Simulation summary

Crystal & System & Method & Normal translational energy E$_n$ of Br at time 16.61 fs [eV] & Normal translational energy E$_n$ of Br at time 35.69 fs [eV] & Normal translational energy E$_n$ of Br at time 54.23 fs [eV] & Normal translational energy E$_n$ of Br at time 80.84 fs [eV] & Normal translational energy E$_n$ of Br at time 113.35 fs [eV] & Normal translational energy E$_n$ of Br at time 149.35 fs [eV] \\
\hline
initially bare Mo(110), then modified (added Br: 1.2 per nm²) & recoil ejection of Br from the surface, kick along the outward normal to the Br atom, which has 3 Br-Mo bonds to the surface and is outermost, 0.84 nm² cell at 0 K, one trajectory after a recoil of 4.379 eV & r2SCAN molecular dynamics & 3.75 & 2.76 & 2.02 & 1.35 & 0.93 & 0.71 \\